With r²SCAN+rVV10, we obtain for the (001) surface of Cu2(OH)3Cl [P21/m] (ending in Cl over H) a surface energy of 0.37 J/m2.
With r²SCAN with HSE06 band edges, we obtain for a vacancy on the silicon sublattice in La₂SiO₄Se [No. 57] (in the growth that favours it most) (remark: further charges may be stable) an E_form at the VBM (q = 0) of 3.57 eV, an E_form at the VBM (q = -3) of 4.00 eV and an E_form at the VBM (q = -4) of 4.96 eV.
Calculations on hydrogen hopping between interstitial positions in ordered crystalline InGaZnO₄ (singly positive) with DFT-HSE06 yield an Em along [0 1 0] of 0.39 eV.
Calculations on a fluorine atom occupying an oxygen lattice site in YSc₃O₆ [No. 11] (site 2e at 0.12 0.25 0.96) with r²SCAN with HSE06 band edges yield a (1+/0) defect level above the top of the valence band of 4.23 eV and a (1+/0) defect level below the bottom of the conduction band of 0.04 eV.
Calculations on the Sc₂BC₂ (110) surface [No. 139] (terminated by Sc₂BC₂ over Sc₂BC₂) with DFT-r2SCAN yield a surface energy of 1.30 J/m2.
Calculations on a chlorine atom occupying a selenium lattice site in CsAs₂Se₃ [No. 62] (site 4c at 0.09 0.25 0.59) with r²SCAN+rVV10 with HSE06 band edges yield an emission bandwidth at 300 K for hole capture by a center of charge 0 of 0.38 eV.
Calculations on the Nb₃Se₄ (213̄0) surface [No. 176] (terminated by Se over Nb, Se, a half layer of Se, Se, Nb and Nb) with DFT-r2SCAN yield a WF of 4.98 eV.
With r²SCAN+U, we obtain for the K₂Fe(SO₄)₂·6H₂O (010) surface [No. 14] (terminated by O over H) a computed energy gap at the surface of 3.36 eV.
With DFT-r2SCAN, we obtain for a neutral Sr vacancy in SrAlGe [P-6m2] (Sr-rich) a formation energy without structural relaxation of 2.68 eV.
Calculations on a strontium atom occupying a silver lattice site in cubic spinel AgIn₅S₈ [No. 216] with DFT-HSE06 yield a (1+/0) defect level above the top of the valence band of 0.94 eV and a (1+/0) defect level below the bottom of the conduction band of 0.01 eV.
With DFT-r2SCAN, we obtain for the HoAu₄ (110) surface [No. 87] (terminated by Au over Au and Ho) a surface energy of 1.14 J/m2.
With r²SCAN+rVV10, we obtain for the (210) surface of Al4Sb3As [P-43m] (ending in Al over SbAs, from the bulk band edges) an ionisation energy of 4.99 eV.
Calculations on the Zr₄N (110) surface [No. 64] (terminated by a half layer of N over 2 Zr) with DFT-r2SCAN yield an outward displacement of the outermost N atoms relative to the slab centre of -1.30 angstrom.
With DFT-r2SCAN, we obtain for a dilute Ta solute in TmMn12 [I-4m2] (remark: it replaces Mn; with a chemical potential of 0.0 eV for the replaced atom) a ΔH_sol (elemental solute reference) of 0.33 eV.
With r²SCAN with HSE06 band edges, we obtain for a native oxygen interstitial in MgSnO₃ [No. 161] an unpaired electron number in the q = +2 state of 0.00, an unpaired electron number in the q = +1 state of 1, an unpaired electron number in the q = 0 state of 0.00 and an unpaired electron number in the q = -2 state of 0.00.
Calculations on the NaCdVO₄ (100) surface [No. 63] (terminated by O over NaCdVO₂, from the bulk band edges) with DFT-HSE06 yield an ionisation energy of 7.56 eV.